Within DFT (r2SCAN), cadmium thorium fluoride (CdThF6) (Cmmm) is found to have a volume of 12.5 Å³/atom. AgBiOBr2 (P4/nmm) was studied in r2SCAN+rVV10, where its volume equals 22.1 Å³/atom.